Calculated properties

When monoclinic zinc metastannate (space group #12) (+4.5% [001] uniaxial strain, lateral dimensions fixed) is calculated with PBE+D3, the calculated E_g is 0.43 eV. Experimentally, ZnSnO3 (phase not stated) has a band gap of 3.5 eV (1e+20 carriers per cm³). We ran GGA-PBEsol on rhombohedral ordered Sc₀.₅Ga₀.₅N (space group #166) (keeping the ScInN₂ lattice) and found that its calculated E_g is 1.40 eV. We ran HSE06 hybrid DFT on orthorhombic zirconium germanate (space group #65) and found that its calculated E_g is 3.12 eV. We ran HSE06 hybrid DFT on an ultrathin sheet of indium(I) iodide (uniaxial strain ε_yy = -0.5%, y in-plane and ⊥ shortest lattice vector) and found that its calculated E_g is 2.75 eV. When Fe2MnNiB2 (space group Fmm2) is calculated with revPBE, the calculated E_g is 0.00 eV. We ran GW (G0W0 from PBEsol) on rutile titania (space group #136) ((001)-plane biaxial strain: +1%) and found that its calculated E_g is 3.22 eV. As measured, unstrained TiO2 (rutile, P42/mnm) has a band gap of 3.0 eV (direct). We ran PW91 on tetragonal ordered Na₂Mg₀.₅Cd₀.₅ (space group #97) and found that its calculated E_g is 0.00 eV. When rhombohedral ZrAl₂SrO₆ (space group #155) is calculated with GGA-PBE, the calculated E_g is 3.56 eV. When hexagonal boron nitride (-2% strain applied along the [11̄00] axis) is calculated with rev-vdW-DF2 (remark: doubtful: the cell may not be fully relaxed), the calculated E_g is 3.54 eV. In the lab, unstrained BN (hexagonal, P63/mmc) shows a band gap of 6.0 eV. We ran GGA-PBE on HfTi3O8 (space group Cmmm) (+0.75% uniaxial strain along [010]) and found that its calculated E_g is 1.90 eV. We ran HSE06 hybrid DFT on cubic AuInCs₂Br₆ (space group #225) and found that its calculated E_g is 0.00 eV. When cubic aluminum antimonide is calculated with GW (G0W0 from PBE), the calculated E_g is 1.73 eV. Experimentally, it has a band gap of 1.65 eV (zincblende).